K2Sn2PSb (space group P3m1) by MS2 → formation energy -0.33 eV/atom
Hf3TiN3 (space group R3m) by optB88-vdW (remark: doubtful: it includes the strain energy of another functional's geometry) → formation energy -1.81 eV/atom
BeAg2SiS4 (space group I-4) by DFT (r2SCAN) → formation energy -0.68 eV/atom
Ta2W3Mn (space group R-3m) by DFT (PBEsol) → formation energy 0.03 eV/atom
CaAg2GaGe (space group I4mm) by DFT (PBEsol) → formation energy -0.34 eV/atom
HfZr2Pt3Ni3Zn3 (space group Imm2) by PET-OMat-S (machine-learned potential) → formation energy -0.64 eV/atom
LaAuAlSi2 (space group I4mm) by r²SCAN+D3(BJ)-ATM → formation energy -0.57 eV/atom
InGa3Sb3As (space group Pm) by MACE-MPA-0+D3(BJ) (machine-learned potential) → formation energy -0.14 eV/atom
MoRu2RhAl2 (space group P4mm) by DFT (r2SCAN) → formation energy -0.58 eV/atom
LaAg5 (space group F-43m) by DFT (r2SCAN) → formation energy -0.19 eV/atom
Sn7S5SeTe (space group R3m) by hybrid DFT (HSE06) → formation energy -0.33 eV/atom
VFeO3 (space group R3c) by DFT (r2SCAN) → formation energy -2.08 eV/atom